NEVPT2 predicts that Mg₂Sn₃O₈ [R-3m, rhombohedral] has a position of the ³T_2(³F) band of Ni²⁺ of 1.25 eV, a Ni²⁺ ³A_2 → ³T_1(F) transition energy of 2.09 eV and an energy of the ³T_1(³P) absorption band of Ni²⁺ of 3.64 eV.

NEVPT2 gives zinc tantalate [Pbcn, orthorhombic] a position of the ³T_2(³F) band of Ni²⁺ of 0.90 eV, a Ni²⁺ ³A_2 → ³T_1(F) transition energy of 1.58 eV and an energy of the ³T_1(³P) absorption band of Ni²⁺ of 3.22 eV.

NEVPT2 gives geikielite (MgTiO3) [R-3] a position of the ³T_2(³F) band of Ni²⁺ of 1 eV, a Ni²⁺ ³A_2 → ³T_1(F) transition energy of 1.69 eV and an energy of the ³T_1(³P) absorption band of Ni²⁺ of 3.30 eV.

NEVPT2 predicts that cadmium hafnate [R-3, rhombohedral] has a position of the ³T_2(³F) band of Ni²⁺ of 0.68 eV, a Ni²⁺ ³A_2 → ³T_1(F) transition energy of 1.19 eV and an energy of the ³T_1(³P) absorption band of Ni²⁺ of 2.91 eV.

NEVPT2 gives ZnMo₂O₇ [Pa-3, cubic] a position of the ³T_2(³F) band of Ni²⁺ of 1.05 eV, a Ni²⁺ ³A_2 → ³T_1(F) transition energy of 1.77 eV and an energy of the ³T_1(³P) absorption band of Ni²⁺ of 3.39 eV.

NEVPT2 predicts that Mg₂ZnTe₃O₁₂ [C2/m, monoclinic] has a position of the ³T_2(³F) band of Ni²⁺ of 0.65 eV, a Ni²⁺ ³A_2 → ³T_1(F) transition energy of 1.14 eV and an energy of the ³T_1(³P) absorption band of Ni²⁺ of 2.88 eV.